Oᵢ in cubic Mo₃Si (space group Pm3̄n, #223) (another low-energy site, O with 1 Si and 3 Mo neighbors, 1.25 Å from the nearest ideal Si lattice position) was studied in DFT (r2SCAN) (remark: rough, from a coarse k-mesh), where its trace of the relaxation volume tensor equals 9.5 Å3. Within ωB97M-V//ωB97X-D3(BJ), gaseous WBr3 (name: tungsten tribromide) (remark: a ground state's spin is unsure) is found to have a cation relaxation energy (E_relaxed − E_neutral geometry) of -0.24 eV. Within rev-vdW-DF2, CF₃(ads) on Cu(111) (remark: this method missed its lab check) is found to have a formation energy taking HF(g), CH₄(g) and H₂(g) as reference states of 2.78 eV. Within DFT (r2SCAN), the N_O–N_O pair in anatase TiO₂ (q = +2) (remark: such values missed their lab check) is found to have an initial-state chemical shift of the O 1s binding energy with respect to the defect-free host, averaged over 4 atoms located 2.7 Å from the center of the defect of 0.20 eV, an initial-state chemical shift of the O 1s binding energy with respect to the defect-free host, averaged over 2 atoms located 3.0 Å from the center of the defect of 0.44 eV, an initial-state chemical shift of the O 1s binding energy with respect to the defect-free host, averaged over 2 atoms located 3.5 Å from the center of the defect of 0.25 eV, an initial-state chemical shift of the O 1s binding energy with respect to the defect-free host, averaged over 4 atoms located 3.7 Å from the center of the defect of 0.18 eV and an initial-state chemical shift of the O 1s binding energy with respect to the defect-free host, averaged over 2 atoms located 4.9 Å from the center of the defect of 0.43 eV.